Simulation summary

Si(110), with one F on each top Si atom, etch step (*Si)SiF3 + F2(g) → *SiF + SiF4(g) (F2 breaking the last Si-Si back bond; once the site has reacted with 2 F2), 1.25 nm² cell
functional: r2SCAN+rVV10
remark: not checked against measurements; may include the relief of strain in an etched pit
reaction energy from separated reactants to separated products: -8.96 eV

NH3_ads + I_ads → NH2_ads + HI_ads on the NiSi(010) surface (axes b < a < c) terminated by both Ni and Si
functional: r2SCAN+rVV10//rev-vdW-DF2
remark: not checked against measurements
ΔE of reaction with adsorbates at infinite separation: 1.46 eV

scission of surface-bound Al(CH3)2 into surface-bound Al(CH3) and CH3 on Rh(100)
functional: optB88-vdW//rev-vdW-DF2
remark: this method puts whole depositions too far uphill
ΔE of reaction with adsorbates at infinite separation: -0.71 eV

hydrogenated a-SiC containing 42 atom % H (Si40C44H60 supercell), reaction Si-H + H2S → Si-SH + H2 of one molecule with one Si-H bond, at one 1.51 Å bond picked as typical, with the attacked Si bonded to 1 H and 3 C, and the leaving H to 1 Si
functional: r2SCAN+rVV10
remark: this method missed its lab check on reaction energies; the glass is a bond-switching model
reaction energy (relative to the gas-phase molecule and pristine glass, by-product in the gas phase, negative if exothermic): 0.55 eV

Si0.5Ge0.5(100)-(2×1):H (one H per dimer atom), etch step (*Ge)(*Si)(*SiH)GeH + Cl2(g) → (*Ge)(*SiH)GeHCl + *SiCl (Cl2 breaking the Ge-Si back bond), at the Ge that starts bonded to H at 1.54, Si at 2.40, Si at 2.46 and Ge at 2.44 Å, whose 2.40 Å bond breaks, 1.22 nm² cell
functional: r2SCAN+rVV10
remark: not checked against measurements; one random arrangement of the alloy
product energy relative to the separated reactants: -1.96 eV

5-coordinate surface site on α-AlF3(01-12), ligand transfer F* + SiHCl(CH3)2 → Cl* + SiHF(CH3)2, which hands Cl to a top Al atom (originally bonded to 5 F), 1.92 nm² cell
functional: RPBE//r2SCAN+rVV10
remark: not checked against measurements; the ligand ends on another atom
ΔE_reaction, most strongly bound state found to noninteracting products: 0.64 eV

OH* dissociation to H* and O* on the Al-terminated NiAl(100) surface
functional: r2SCAN+rVV10//rev-vdW-DF2
remark: not checked against measurements
ΔE of reaction with adsorbates at infinite separation: -0.39 eV

amorphous GeSe, reaction Ge-Ge + H2O → Ge-OH + H-Ge of one molecule with one Ge-Ge bond, at one 2.47 Å bond picked as typical, with the attacked Ge bonded to 2 Se and 2 Ge, and the leaving Ge to 2 Se and 2 Ge at angles of 91°, 102° and 151° to the bond
functional: r2SCAN on r2SCAN+rVV10 geometries
remark: the same calculation in r2SCAN+rVV10 missed its lab check on reaction energies; a learned potential made the glass
ΔEr with respect to the isolated gas molecule and the empty glass host (exothermic if < 0): 1.45 eV

elementary step SiH2I2* → SiH2I* + I* on the Si termination of tetragonal WSi2(112) at 12.9 nm⁻² O precoverage, 1.24 nm² cell
functional: RPBE//rev-vdW-DF2
remark: not checked against measurements; the surface itself rearranges; it may split as it lands; may include a further rebuilding of the surface
ΔE of reaction with adsorbates at infinite separation: 0.19 eV

dissociation of SiH2CH3* into SiHCH3* and H* on the Si-terminated HfSi(210) surface (lattice parameters b < c < a)
functional: rev-vdW-DF2
remark: not checked against measurements
ΔE of reaction with adsorbates at infinite separation: 0.12 eV

dissociation of adsorbed Hf(NH3)Cl3 into adsorbed Hf(NH3)Cl2 and Cl on the Hf/N-terminated HfN(100) surface
functional: r2SCAN+rVV10//rev-vdW-DF2
remark: this method puts whole depositions too far uphill
ΔE of reaction with adsorbates at infinite separation: -0.03 eV

HCOOH(ads) → CHOH(ads) + O(ads) on Ru(0001) with 1.3 nm⁻² of preadsorbed 2,4-dimethylpentadienyl, 1.59 nm² cell, dmpd: 2,4-dimethylpentadienyl
functional: rev-vdW-DF2
remark: not checked against measurements; an adsorbed state may be short-lived
ΔE of reaction with adsorbates at infinite separation: -0.46 eV

amorphous SiO_x (x = 1.75) in a supercell of composition Si40O70, reaction Si-O + H2 → Si-H + H-O of one molecule with one Si-O bond, at one 1.62 Å bond picked as typical, with the attacked Si bonded to 4 O, and the leaving O to 2 Si at an angle of 125° to the bond
functional: rev-vdW-DF2 on r2SCAN+rVV10 geometries
remark: the same calculation in r2SCAN+rVV10 missed its lab check on reaction energies; the glass is a bond-switching model
ΔEr with respect to the isolated gas molecule and the empty glass host (exothermic if < 0): 1.61 eV

cleavage of adsorbed cyclo[CH(SiI3)CHCHCHCH] into adsorbed cyclopentadienyl and adsorbed SiI3 on the Si-terminated Mo5Si3(110) surface
functional: optB88-vdW//rev-vdW-DF2
remark: not checked against measurements
ΔE of reaction with adsorbates at infinite separation: -0.59 eV

otherwise clean GaP(110), reaction H2(g) + Cl* → H* + HCl(g) (exchange with a surface group; the molecule's H atom bonds to the surface group's Cl atom, and the rest of the molecule stays on the surface) at a surface Ga atom, a neighbouring P bears H, 1.25 nm² cell
functional: RPBE//r2SCAN+rVV10
remark: not checked against measurements
reaction energy from separated reactants to separated products: 0.80 eV
energy change on going from infinitely separated reactants to surface-bound products, before any desorb: 0.81 eV
desorption energy E_des of the gaseous product: 0.00 eV

amorphous La2Si2O7, reaction La-O + HBr → La-Br + H-O of one molecule with one La-O bond, at one 2.64 Å bond picked for a low product, with the attacked La bonded to 9 O, and the leaving O to 3 La at angles of 95° and 138° to the bond
functional: PBE0-D3(BJ) on r2SCAN+rVV10 geometries
remark: the same calculation in r2SCAN+rVV10 missed its lab check on reaction energies; a learned potential made the glass; other bonds change too; the search is unsure in glasses with a metal; the molecule falls apart with no barrier; the attacked bond doesn't fully break
ΔEr with respect to the isolated gas molecule and the empty glass host (exothermic if < 0): -2.04 eV

the reaction CH2C(C)NH2* → CHC(C)NH2* + H* on Co/Si-terminated CoSi2(110)
functional: optB88-vdW//rev-vdW-DF2
remark: not checked against measurements
ΔE of reaction with adsorbates at infinite separation: 0.09 eV

otherwise clean GaN(10-10), strained by +1.5% in its plane, reaction CH3* + H* → CH4(g) (recombinative desorption) at two bonded surface atoms (Ga-CH3 and N-H), 1.35 nm² cell
functional: HSE06-D3(BJ)//r2SCAN+rVV10
remark: not checked against measurements
net reaction energy to the desorbed, separated products: 1.71 eV
ΔE(ads. products), pre-desorption reaction energy: 1.42 eV
E_des of the gaseous product: 0.29 eV

reaction Al(acac)(CH3)* → Al(acac)* + CH3* on Al/Cu-terminated θ-CuAl2(101), acac: acetylacetonate
functional: optB88-vdW//rev-vdW-DF2
remark: this method puts whole depositions too far uphill
ΔE of reaction with adsorbates at infinite separation: 0.87 eV

the reaction Ru(Me-amd)(CO)2* → Ru(Me-amd)(CO)* + CO* on Al/Ru-terminated RuAl(110), Me-amd: N,N'-dimethylacetamidinate
functional: optB88-vdW//rev-vdW-DF2
remark: this method puts whole depositions too far uphill
ΔE of reaction with adsorbates at infinite separation: -0.08 eV

loss of one H atom from adsorbed H2O to the Ir(211) surface, leaving OH* and H*, at a CH2CHCH2 precoverage of 1.8 per nm², 1.09 nm² cell
functional: optB88-vdW//rev-vdW-DF2
remark: not checked against measurements
ΔE of reaction with adsorbates at infinite separation: -0.75 eV

amorphous Si2N2O surface with 1.7 NH2/nm², 3.4 OH/nm² and 3.4 NH/nm², etch step (*O)Si(OH)3 + H2O(g) → *OH + Si(OH)4(g) (H2O breaking the last Si-O back bond, with a neighbouring group of the surface as the proton's relay; once the site has reacted with 2 H2O), at the Si that starts bonded to O at 1.62, O at 1.62, O at 1.63 and O at 1.63 Å, whose 1.62 Å bond breaks, 1.18 nm² cell
functional: HSE06-D3(BJ)//r2SCAN+rVV10
remark: not checked against measurements; its edge-sharing tetrahedra may be unusually reactive; one patch of a glass that a learned potential made; one site of one small amorphous model; the surface is metastable, as it has a lower form
reaction energy from separated reactants to separated products: 1.05 eV
final-state energy relative to the separated reactants (products still adsorbed): -0.15 eV
desorption energy of the gas-phase product: 1.20 eV

elementary step SiH3Cl* → SiH2Cl* + H* on the Si termination of tetragonal MoSi2(112) at 5.6 nm⁻² I precoverage, 1.24 nm² cell
functional: optB88-vdW//rev-vdW-DF2
remark: not checked against measurements; the surface itself rearranges; the layer rearranges into a higher form than its reference, and a lower one may exist; an adsorbed state may be short-lived; the search may have missed a lower arrangement of the layer
ΔE of reaction with adsorbates at infinite separation: 0.19 eV

amorphous HfSiO4, reaction Si-O + NH3 → Si-NH2 + H-O of one molecule with one Si-O bond, at one 1.59 Å bond picked as typical, with the attacked Si bonded to 4 O, and the leaving O to 1 Si and 1 Hf at an angle of 157° to the bond
functional: rev-vdW-DF2 on r2SCAN+rVV10 geometries
remark: the same calculation in r2SCAN+rVV10 missed its lab check on reaction energies; a learned potential made the glass; other bonds change too; the search is unsure in glasses with a metal; the attacked bond doesn't fully break
ΔEr with respect to the isolated gas molecule and the empty glass host (exothermic if < 0): 0.48 eV

scission of surface-bound SiCl(CH3)3 into surface-bound SiCl(CH3)2 and CH3 on Ni(111)
functional: rev-vdW-DF2
remark: not checked against measurements
ΔE of reaction with adsorbates at infinite separation: -0.54 eV

reaction Zr(N(CH3)2)3(Cp)* → Zr(CH3NCH2)(N(CH3)2)2(Cp)* + H* on Si-terminated ZrSi2(021) (axes c < a < b)
functional: optB88-vdW//rev-vdW-DF2
remark: this method puts whole depositions too far uphill
ΔE of reaction with adsorbates at infinite separation: -0.97 eV

clean InAs(110), etch step *InCl2 + Cl2(g) → *InCl2-Cl + Cl (on 1 As) (Cl2 splitting its Cl-Cl bond; once the site has reacted with 2 Cl2), 1.57 nm² cell
functional: RPBE//r2SCAN+rVV10
remark: not checked against measurements; other bonds change too; the product isn't quite the equation's
reaction energy relative to the separated reactants: -1.13 eV

SiBr2N(CH3)2* decomposition to SiBrN(CH3)2* + Br* on the Si termination of C49-TiSi2(021) in the a < c < b cell setting
functional: optB88-vdW//rev-vdW-DF2
remark: not checked against measurements
ΔE of reaction with adsorbates at infinite separation: -0.68 eV

a-SiO2 with a surface fluorine concentration of 4.1 at./nm², etch step (*O)SiF3 + *Si-F → *O-*Si + SiF4(g) (SiF4 leaving, with a neighbour's F; once the site has reacted with 2 HF), at the Si that starts bonded to F at 1.56, F at 1.57, F at 1.57 and O at 1.60 Å, whose 1.60 Å bond breaks, 1.45 nm² cell
functional: HSE06-D3(BJ)//r2SCAN+rVV10 with a CCSD(T) cluster correction
remark: not checked against measurements; one patch of a glass that a learned potential made; one site of one small amorphous model; the surface is metastable, as it has a lower form
ΔE (adsorbed products, before desorption): 2.18 eV

loss of one O atom from adsorbed HCOOH to the Mo(321) surface, leaving CHOH* and O*, at a N(CH3)2 precoverage of 3.6 per nm², 1.11 nm² cell
functional: RPBE//rev-vdW-DF2
remark: not checked against measurements; an adsorbed state may be short-lived
ΔE of reaction with adsorbates at infinite separation: -0.86 eV

reaction Al(N(CH3)2)Br2* → Al(N(CH3)2)Br* + Br* on Al-terminated D023-ZrAl3(110)
functional: r2SCAN+rVV10//rev-vdW-DF2
remark: this method puts whole depositions too far uphill
ΔE of reaction with adsorbates at infinite separation: -0.07 eV

reaction Ti(N(CH3)2)2* → Ti(CH3NCH2)(N(CH3)2)* + H* on Si/Ti-terminated Ti5Si3(0001)
functional: RPBE//rev-vdW-DF2
remark: this method puts whole depositions too far uphill; the program warned about an electronic state
ΔE of reaction with adsorbates at infinite separation: -1.53 eV